{"formula": "normal Si–Si bond in the vicinity of the Si0.75Ge0.25(001)/SiO2 interface (Si0.75Ge0.25 at the in-plane lattice constant of Si)", "case": "1.6 Å into the Si0.75Ge0.25 from interface 1, total charge 0, reaction: Si-Si + HF → Si-F + H-Si", "xc": "r2SCAN", "remark": "one path at one site in one model; the products have a lower arrangement; only H's modes are counted; not checked against measurements", "ΔZPE of the forward barrier for H [eV]": -0.136, "zero-point energy correction to the forward activation energy, with deuterium [eV]": -0.096, "ZPE correction to the reverse activation energy (H) [eV]": -0.091, "zero-point correction to the reverse barrier with deuterium [eV]": -0.065, "zero-point energy contribution to ΔE of reaction, with hydrogen [eV]": -0.045, "ZPE correction to ΔE_rxn with D in place of H [eV]": -0.032}
{"formula": "the reaction WO2I* → WOI* + O* on W(110)", "xc": "rev-vdW-DF2", "remark": "this method missed its lab check; the saddle has no imaginary mode on a rigid slab", "forward barrier E_a,fwd, referenced to the adsorbed reactant [eV]": 0.37}